DFT results

[HSE06] pyrochlore La2Ti2O7 (space group Fd-3m): calculated band gap = 4.47 eV; vs experiment: La2Ti2O7 (monoclinic perovskite, P21): band gap = 3.8 eV
[PBEsol, with HSE06's band energies] ZnGe4Te5 (space group P3m1), carriers: electrons: electron mobility along c, where the crystal is tetragonal, trigonal or hexagonal = 240 cm²/(V s), weighted electron mobility, the mobility times the density-of-states mass to the power 3/2 = 220 cm²/(V s), momentum relaxation time of electrons = 34 fs, size of the Seebeck coefficient with 10¹⁸ electrons per cm³, by that model = 450 μV/K, electrons' density-of-states mass on HSE06's bands = 0.89 mₑ